Relaxed structures from a DFT study of Cu on Al's site at the Al core of the 30° Shockley partial in AlSb (F-43m)

They can include metastable forms and reference structures, such as a clean host or a free molecule. Learned potentials proposed many of the starting structures, and made any amorphous part.

The defect in the dipole's cell (Al287CuSb288), relaxed in r2SCAN:
576
Lattice="23.3494 -21.4254 1.0394 22.1577 21.4254 -0.9375 0 0 17.4789" pbc="T T T"
Sb 13.61 10.247 -0.392
Al 16.148 11.144 -0.271
Al 31.293 11.14 -0.326
Sb 16.168 13.832 -0.26
Sb 18.733 6.684 -0.205
Sb 26.311 6.667 -0.163
Al 21.263 7.563 -0.166
Al 28.825 7.558 -0.218
Sb 21.229 10.238 -0.19
Sb 28.788 10.229 -0.235
Al 23.755 11.121 -0.183
Sb 23.753 13.797 -0.154
Al 18.709 14.712 -0.178
Al 26.271 14.686 -0.184
Sb 23.874 3.104 -0.07
Al 18.807 4.012 -0.126
Al 26.387 3.994 -0.09
Sb 18.769 17.392 -0.105
Sb 26.296 17.362 -0.107
Al 21.31 18.289 -0.065
Sb 14.124 -0.487 0.14
Sb 21.498 -0.452 0.075
Al 24.012 0.433 0.067
Al 16.581 0.457 0.057
Al 21.65 -3.124 0.194
Al 14.144 -3.169 0.3
Al 29.261 -3.128 0.28
Sb 31.903 -7.572 0.436
Sb 34.446 -3.931 0.445
Al 11.684 -6.867 0.496
Al 34.434 -6.628 0.542
Sb 11.713 -4.237 0.505
Sb 9.135 -7.63 0.64
Al 6.642 -3.154 0.766
Al 36.998 -3.059 0.877
Sb 6.694 -0.461 0.925
Al 4.245 0.484 1.03
Sb 44.827 -0.45 1.113
Al 42.305 0.455 1.142
Sb 37.137 -0.389 1.271
Sb 4.607 3.14 1.309
Al 7.175 4.01 1.39
Sb 7.235 6.688 1.495
Al 37.549 4.079 1.588
Sb 37.609 6.741 1.638
Al 9.787 7.545 1.706
Sb 12.442 3.073 1.828
Sb 35.045 3.257 1.799
Al 32.587 7.614 1.81
Sb 32.568 10.276 1.833
Al 12.341 11.167 1.77
Sb 14.912 6.682 1.875
Sb 17.425 10.254 1.928
Sb 10.436 -0.67 1.994
Al 14.971 4.005 1.96
Al 30.162 3.999 2.031
Sb 22.531 6.67 2.029
Sb 30.095 6.676 1.957
Al 17.447 7.574 1.962
Al 25.053 7.553 2.024
Sb 25.014 10.227 2
Al 19.959 11.136 1.987
Al 27.532 11.112 1.96
Sb 19.968 13.816 2.011
Sb 27.52 13.784 1.985
Al 22.498 14.703 2.035
Sb 20.084 3.114 2.083
Sb 27.657 3.104 2.101
Al 22.608 3.996 2.105
Sb 22.548 17.381 2.114
Al 25.073 18.283 2.099
Sb 32.708 -0.463 2.194
Al 27.812 0.431 2.239
Al 22.899 -17.395 2.332
Sb 25.303 -0.461 2.257
Sb 17.743 -0.449 2.303
Al 12.823 0.447 2.256
Al 20.255 0.446 2.265
Sb 20.371 -18.298 2.356
Sb 22.98 -14.719 2.427
Al 25.509 -13.828 2.444
Sb 22.928 -4.016 2.388
Al 17.882 -3.122 2.409
Al 25.45 -3.132 2.402
Al 17.962 -13.806 2.489
Sb 25.539 -11.151 2.481
Sb 17.972 -11.135 2.524
Al 28.072 -10.266 2.534
Al 20.488 -10.249 2.479
Sb 20.468 -7.576 2.466
Sb 28.066 -7.589 2.51
Al 15.421 -6.706 2.547
Al 22.988 -6.689 2.455
Sb 15.38 -4.03 2.499
Sb 30.558 -4.021 2.505
Al 30.598 -6.696 2.596
Al 10.398 -3.285 2.616
Al 33.084 -3.085 2.563
Al 35.031 0.716 2.608
Sb 33.163 -11.185 2.697
Al 12.934 -10.289 2.668
Sb 12.921 -7.626 2.706
Sb 35.711 -7.563 2.754
Al 7.874 -6.761 2.841
Sb 7.884 -4.096 2.9
Al 38.257 -6.695 2.962
Sb 38.312 -4.015 3.033
Al 8.159 0.456 2.994
Al 40.873 -3.138 3.136
Sb 3.05 -0.457 3.21
Sb 41.127 -0.467 3.343
Al 0.549 0.46 3.252
Al 38.633 0.416 3.403
Sb 8.501 3.082 3.559
Sb 38.791 3.109 3.715
Al 36.364 7.611 3.848
Al 11.078 3.91 3.945
Sb 11.074 6.614 3.921
Al 33.87 4.172 4.015
Sb 33.83 6.812 4.004
Al 13.609 7.552 4.036
Sb 13.61 10.247 3.979
Al 31.314 11.126 4.045
Al 28.841 7.561 4.149
Sb 28.799 10.234 4.135
Al 16.148 11.139 4.104
Sb 16.168 13.823 4.122
Sb 16.259 3.112 4.186
Sb 31.43 3.103 4.209
Al 18.795 4.002 4.245
Sb 18.725 6.678 4.163
Sb 26.326 6.667 4.208
Al 21.256 7.562 4.202
Sb 21.227 10.239 4.174
Al 23.754 11.127 4.184
Sb 23.76 13.806 4.209
Al 18.708 14.703 4.202
Al 26.283 14.698 4.182
Sb 23.888 3.107 4.301
Al 26.403 3.992 4.283
Sb 18.764 17.381 4.286
Sb 26.334 17.378 4.254
Al 21.301 18.283 4.315
Sb 21.556 -0.451 4.444
Al 24.067 0.438 4.444
Al 31.533 0.41 4.418
Sb 24.149 -18.29 4.511
Al 26.69 -17.387 4.536
Sb 29.033 -0.464 4.469
Al 16.415 0.449 4.453
Al 19.133 -17.395 4.566
Sb 26.774 -14.712 4.632
Al 21.726 -13.821 4.622
Sb 24.257 -7.58 4.648
Sb 19.155 -4.016 4.591
Sb 26.733 -4.024 4.609
Al 21.667 -3.123 4.566
Sb 13.883 -0.47 4.565
Sb 19.208 -14.716 4.656
Al 29.314 -13.827 4.707
Sb 21.747 -11.144 4.66
Sb 29.355 -11.144 4.732
Al 16.718 -10.253 4.722
Al 24.271 -10.255 4.663
Sb 16.698 -7.584 4.716
Al 19.21 -6.689 4.654
Al 26.786 -6.698 4.682
Al 14.1 -3.14 4.673
Al 29.26 -3.128 4.658
Sb 14.213 -11.158 4.82
Sb 31.914 -7.562 4.803
Sb 34.478 -3.911 4.805
Al 31.897 -10.256 4.856
Al 11.625 -6.697 4.873
Al 34.447 -6.616 4.903
Sb 11.59 -3.999 4.888
Sb 9.131 -7.627 5.011
Al 6.702 -3.156 5.127
Al 37.065 -3.102 5.229
Sb 6.962 -0.472 5.23
Al 35.121 0.714 5.229
Al 4.429 0.456 5.351
Sb 44.812 -0.46 5.527
Sb 37.45 -0.472 5.633
Al 42.317 0.457 5.583
Sb 4.631 3.127 5.663
Al 7.19 4.002 5.737
Al 37.608 4.089 5.931
Sb 7.245 6.684 5.851
Sb 37.63 6.749 6.011
Sb 35.128 3.226 6.144
Al 9.792 7.547 6.067
Al 12.341 11.174 6.138
Sb 12.4 3.047 6.22
Sb 14.899 6.662 6.248
Al 32.597 7.602 6.231
Sb 32.572 10.267 6.224
Al 14.947 3.979 6.338
Sb 30.099 6.675 6.333
Al 17.439 7.557 6.332
Sb 17.425 10.236 6.296
Al 27.528 11.109 6.326
Sb 20.087 3.116 6.448
Al 30.175 3.999 6.385
Sb 22.53 6.673 6.394
Al 25.052 7.555 6.386
Sb 25.01 10.228 6.366
Al 19.959 11.124 6.356
Sb 19.977 13.802 6.38
Sb 27.511 13.781 6.357
Al 22.505 14.697 6.402
Sb 27.669 3.102 6.48
Al 22.609 4 6.469
Sb 22.562 17.374 6.477
Al 25.086 18.286 6.456
Sb 17.768 -0.454 6.604
Sb 33.003 -0.382 6.558
Al 20.271 0.448 6.597
Sb 20.379 -18.291 6.737
Al 22.902 -17.386 6.709
Sb 25.323 -0.455 6.662
Al 27.84 0.433 6.667
Sb 22.984 -14.71 6.799
Al 25.511 -13.813 6.816
Sb 20.472 -7.57 6.843
Al 22.993 -6.685 6.829
Sb 15.381 -4.037 6.84
Sb 22.936 -4.011 6.765
Al 17.882 -3.126 6.763
Al 25.459 -3.128 6.779
Al 12.667 0.428 6.806
Al 17.979 -13.798 6.859
Sb 17.979 -11.128 6.9
Sb 25.546 -11.136 6.851
Al 28.081 -10.25 6.906
Al 20.495 -10.243 6.852
Sb 28.084 -7.57 6.88
Al 15.426 -6.711 6.902
Sb 30.599 -3.989 6.869
Al 33.131 -3.041 6.921
Al 12.935 -10.293 7.005
Sb 12.924 -7.631 7.001
Al 30.62 -6.672 6.962
Sb 33.165 -11.182 7.064
Sb 35.707 -7.553 7.126
Al 7.864 -6.767 7.214
Al 10.37 -3.279 7.189
Al 38.257 -6.7 7.346
Sb 7.859 -4.105 7.303
Sb 38.309 -4.018 7.433
Al 40.866 -3.131 7.522
Sb 3.123 -0.454 7.51
Al 7.995 0.484 7.547
Al 0.627 0.462 7.582
Sb 10.366 -0.661 7.803
Sb 41.072 -0.452 7.772
Al 38.58 0.504 7.859
Sb 8.459 3.112 7.947
Sb 38.794 3.168 8.111
Al 36.37 7.619 8.219
Al 11.053 3.924 8.325
Sb 11.063 6.622 8.292
Sb 13.609 10.246 8.345
Al 33.917 4.002 8.401
Sb 33.878 6.689 8.382
Al 13.603 7.552 8.404
Al 31.292 11.14 8.406
Sb 18.73 6.686 8.534
Al 28.827 7.553 8.518
Sb 21.227 10.239 8.547
Sb 28.789 10.226 8.501
Al 16.153 11.124 8.472
Sb 16.181 13.804 8.487
Sb 16.279 3.114 8.552
Sb 31.426 3.131 8.591
Al 18.804 4.013 8.611
Al 26.393 3.994 8.648
Sb 26.312 6.667 8.575
Al 21.26 7.565 8.571
Al 23.752 11.124 8.555
Sb 23.75 13.8 8.584
Al 18.719 14.694 8.567
Al 26.269 14.689 8.554
Sb 18.788 17.372 8.646
Sb 26.293 17.365 8.631
Sb 23.878 3.106 8.668
Al 21.327 18.281 8.681
Sb 21.508 -0.449 8.818
Sb 29.215 -0.441 8.842
Al 24.026 0.435 8.816
Al 16.575 0.457 8.794
Al 31.758 0.486 8.781
Sb 24.172 -18.287 8.874
Al 19.154 -17.383 8.949
Al 26.709 -17.387 8.894
Al 21.653 -3.12 8.935
Sb 14.119 -0.488 8.877
Sb 19.217 -14.706 9.031
Sb 26.783 -14.71 8.993
Al 21.735 -13.813 8.995
Sb 21.758 -11.137 9.031
Al 24.282 -10.246 9.035
Sb 24.273 -7.569 9.018
Al 19.198 -6.684 9.025
Sb 19.138 -4.01 8.962
Sb 26.762 -4.005 8.978
Al 14.141 -3.169 9.037
Al 29.297 -3.115 9.028
Al 29.324 -13.834 9.071
Sb 29.359 -11.148 9.1
Al 16.709 -10.251 9.094
Sb 16.682 -7.578 9.089
Al 26.803 -6.682 9.051
Sb 14.192 -11.136 9.191
Al 31.898 -10.256 9.225
Sb 31.912 -7.559 9.174
Al 11.682 -6.866 9.233
Sb 11.71 -4.236 9.242
Sb 34.463 -3.901 9.189
Al 34.443 -6.61 9.279
Sb 9.133 -7.63 9.375
Al 6.639 -3.151 9.503
Al 37.038 -3.087 9.617
Sb 6.691 -0.458 9.664
Al 4.241 0.485 9.77
Sb 44.914 -0.464 9.873
Al 42.423 0.453 9.918
Sb 37.267 -0.418 10
Sb 4.604 3.142 10.047
Al 7.173 4.009 10.128
Sb 7.234 6.688 10.233
Al 37.616 4.105 10.35
Sb 37.631 6.762 10.387
Al 9.786 7.544 10.444
Al 32.586 7.624 10.543
Al 12.34 11.166 10.506
Sb 12.44 3.073 10.566
Sb 35.133 3.236 10.65
Sb 14.91 6.681 10.613
Sb 32.566 10.284 10.565
Sb 10.433 -0.669 10.73
Al 14.969 4.004 10.698
Sb 30.096 6.68 10.695
Al 17.447 7.569 10.705
Sb 17.426 10.247 10.675
Sb 25.011 10.23 10.737
Al 19.961 11.13 10.73
Al 27.529 11.114 10.693
Sb 27.518 13.786 10.721
Sb 20.08 3.116 10.819
Sb 27.66 3.104 10.837
Al 22.603 4 10.838
Al 30.161 4.003 10.783
Sb 22.527 6.673 10.765
Al 25.049 7.556 10.758
Sb 19.973 13.807 10.759
Al 22.502 14.697 10.78
Al 25.078 18.281 10.845
Sb 22.554 17.374 10.864
Sb 25.343 -0.453 10.994
Sb 17.737 -0.448 11.039
Al 12.819 0.446 10.993
Al 20.246 0.448 10.997
Al 27.868 0.435 10.988
Sb 20.407 -18.294 11.107
Al 22.924 -17.386 11.077
Sb 22.939 -4.008 11.125
Al 17.88 -3.121 11.147
Al 25.463 -3.124 11.14
Sb 32.933 -0.399 11.12
Sb 22.994 -14.71 11.169
Al 17.984 -13.793 11.233
Al 25.521 -13.819 11.185
Sb 25.549 -11.14 11.221
Al 20.498 -10.24 11.219
Sb 20.475 -7.568 11.205
Al 22.996 -6.681 11.193
Sb 15.378 -4.029 11.237
Sb 17.981 -11.124 11.266
Al 28.082 -10.253 11.274
Sb 28.082 -7.572 11.251
Al 15.42 -6.704 11.285
Al 30.617 -6.675 11.336
Sb 30.594 -3.992 11.252
Al 33.135 -3.075 11.346
Sb 33.162 -11.186 11.436
Al 12.933 -10.283 11.406
Sb 12.92 -7.621 11.444
Al 10.396 -3.283 11.353
Sb 35.708 -7.564 11.492
Al 35.343 0.706 11.542
Al 7.871 -6.757 11.575
Sb 7.882 -4.093 11.637
Al 38.262 -6.721 11.701
Al 8.157 0.457 11.734
Sb 38.323 -4.046 11.773
Al 40.884 -3.159 11.879
Sb 3.073 -0.461 11.965
Al 0.579 0.457 12.021
Sb 41.206 -0.494 12.086
Al 38.743 0.424 12.098
Sb 8.499 3.081 12.297
Sb 38.831 3.112 12.474
Al 36.365 7.626 12.59
Al 11.077 3.909 12.684
Sb 11.073 6.612 12.66
Sb 33.826 6.847 12.736
Sb 13.608 10.245 12.717
Al 33.842 4.216 12.778
Al 13.608 7.55 12.774
Al 16.147 11.137 12.849
Al 31.308 11.138 12.775
Sb 16.258 3.113 12.925
Sb 18.724 6.677 12.906
Sb 26.32 6.672 12.941
Al 21.256 7.561 12.943
Al 28.833 7.569 12.883
Sb 21.229 10.237 12.918
Sb 28.795 10.241 12.869
Al 23.755 11.125 12.925
Sb 16.166 13.822 12.87
Al 18.707 14.697 12.946
Al 26.285 14.695 12.923
Sb 23.879 3.109 13.032
Sb 31.414 3.124 12.963
Al 18.795 4.002 12.985
Al 26.391 3.997 13.013
Sb 23.763 13.803 12.953
Sb 18.763 17.374 13.036
Sb 26.338 17.376 12.999
Al 21.301 18.279 13.061
Sb 21.547 -0.451 13.17
Sb 29.092 -0.447 13.221
Al 16.412 0.45 13.191
Al 24.054 0.439 13.159
Sb 24.161 -18.291 13.26
Al 19.165 -17.387 13.315
Al 26.698 -17.388 13.281
Sb 19.154 -4.015 13.328
Sb 26.743 -4.015 13.346
Al 21.666 -3.122 13.3
Sb 13.881 -0.469 13.303
Al 31.607 0.445 13.283
Sb 19.219 -14.71 13.401
Sb 26.775 -14.712 13.375
Al 21.735 -13.815 13.363
Al 29.315 -13.829 13.448
Sb 21.752 -11.139 13.401
Al 24.276 -10.25 13.402
Sb 24.263 -7.574 13.387
Al 19.211 -6.687 13.392
Al 26.792 -6.691 13.421
Al 14.099 -3.139 13.412
Al 29.272 -3.117 13.404
Sb 29.352 -11.148 13.472
Al 16.72 -10.247 13.462
Sb 16.699 -7.579 13.454
Sb 31.903 -7.574 13.546
Sb 14.213 -11.146 13.558
Al 31.892 -10.264 13.596
Al 11.624 -6.694 13.612
Sb 11.589 -3.996 13.626
Sb 34.45 -3.952 13.58
Sb 9.128 -7.618 13.746
Al 34.436 -6.644 13.651
Al 6.706 -3.158 13.869
Al 37.014 -3.111 13.916
Sb 6.971 -0.475 13.976
Sb 37.2 -0.429 14.089
Al 4.44 0.453 14.104
Cu 34.987 0.74 14.149
Sb 44.808 -0.464 14.283
Al 42.31 0.452 14.346
Sb 4.636 3.125 14.409
Al 7.193 4 14.479
Al 37.533 4.078 14.65
Sb 7.245 6.682 14.591
Sb 37.617 6.741 14.744
Sb 35.064 3.172 14.833
Al 9.793 7.544 14.808
Al 12.341 11.166 14.879
Sb 12.402 3.047 14.96
Sb 14.899 6.663 14.988
Al 32.578 7.635 14.958
Sb 17.424 10.239 15.041
Sb 32.563 10.293 14.955
Al 14.949 3.979 15.078
Al 30.14 4.02 15.125
Sb 22.531 6.672 15.134
Sb 30.084 6.694 15.067
Al 17.439 7.559 15.075
Al 25.052 7.554 15.126
Sb 25.012 10.227 15.107
Al 19.96 11.124 15.099
Al 27.53 11.109 15.066
Sb 19.976 13.802 15.125
Sb 27.514 13.78 15.098
Al 22.505 14.696 15.145
Sb 20.087 3.115 15.187
Sb 27.641 3.106 15.208
Al 22.608 3.999 15.207
Sb 22.562 17.373 15.222
Al 25.087 18.283 15.199
Sb 17.767 -0.454 15.341
Al 20.269 0.447 15.33
Sb 25.28 -0.462 15.375
Sb 33.056 -0.391 15.401
Al 27.782 0.433 15.364
Sb 20.385 -18.297 15.489
Al 22.907 -17.389 15.457
Sb 22.982 -14.714 15.543
Sb 22.928 -4.016 15.501
Al 17.882 -3.125 15.501
Al 25.449 -3.132 15.511
Al 12.67 0.429 15.547
Al 17.966 -13.802 15.596
Al 25.508 -13.818 15.558
Sb 17.974 -11.131 15.638
Sb 25.541 -11.142 15.591
Al 28.074 -10.259 15.647
Al 20.491 -10.246 15.591
Sb 20.467 -7.573 15.581
Sb 28.072 -7.582 15.621
Al 15.426 -6.708 15.641
Al 22.988 -6.689 15.566
Sb 15.381 -4.035 15.579
Sb 30.578 -4.01 15.615
Al 12.932 -10.287 15.744
Sb 12.923 -7.626 15.74
Al 30.606 -6.687 15.706
Al 33.094 -3.037 15.686
Sb 33.164 -11.186 15.804
Sb 35.703 -7.565 15.869
Al 10.373 -3.279 15.93
Al 7.867 -6.769 15.956
Sb 7.863 -4.108 16.045
Al 38.238 -6.668 16.074
Sb 38.27 -3.973 16.153
Al 40.832 -3.118 16.248
Sb 3.116 -0.456 16.257
Al 0.617 0.457 16.334
Al 8.002 0.484 16.291
Sb 10.372 -0.662 16.548
Sb 40.896 -0.428 16.452
Al 38.337 0.513 16.501
Sb 8.462 3.112 16.689
Sb 38.733 3.157 16.825
Al 33.86 4.043 17.049
Sb 11.065 6.623 17.033
Al 36.352 7.615 16.95
Al 11.056 3.925 17.066
Sb 33.847 6.72 17.098
Al 13.605 7.553 17.145
Sb 16.282 3.114 17.293
Sb 31.384 3.123 17.305
Al 31.576 0.45 17.422
Sb 29.074 -0.461 17.543
Sb 24.172 -18.293 17.621
Al 26.709 -17.39 17.637
Al 19.109 -17.4 17.677
Sb 26.78 -14.715 17.735
Al 21.717 -13.826 17.733
Sb 19.135 -4.013 17.701
Sb 26.733 -4.023 17.715
Sb 19.196 -14.72 17.767
Al 29.322 -13.839 17.811
Sb 29.354 -11.156 17.84
Sb 21.746 -11.148 17.77
Al 16.703 -10.253 17.831
Al 24.27 -10.258 17.774
Sb 16.679 -7.58 17.828
Sb 24.258 -7.583 17.757
Al 19.195 -6.687 17.764
Al 26.786 -6.698 17.79
Sb 14.187 -11.139 17.928
Al 31.893 -10.264 17.965
